Calculated properties

LaZnGa₃ (P2₁/m, no. 11) by PET-OMat-S (machine-learned potential) -> Voigt–Reuss–Hill shear modulus 29.22 GPa, Young's modulus (Voigt–Reuss–Hill average) 75.60 GPa, Poisson's ratio νH in the Hill approximation 0.294, longitudinal sound velocity vl (polycrystalline) 3.858 km/s, polycrystalline shear wave velocity 2.085 km/s, Debye temperature from elastic constants 253.4 K
U₄N₄ICl₃ (I4mm, no. 107) by GGA-PBEsol -> max. atomic spin moment ms 1.963 Bohr magnetons
OsCd₂C₆N₆ (P3̄1m, no. 162), neutral cadmium monovacancy, 30-atom supercell by SCAN+rVV10 -> theoretical largest energy gap near the Fermi level 2.589 eV, theoretical HOMO-LUMO gap 0.000 eV
zinc gallium oxide (Imma, no. 74), neutral gallium monovacancy (4-fold site), 28-atom supercell by r2SCAN+rVV10 -> net spin magnetization integrated over the cell 3 Bohr magnetons, max. atomic spin moment ms 0.559 Bohr magnetons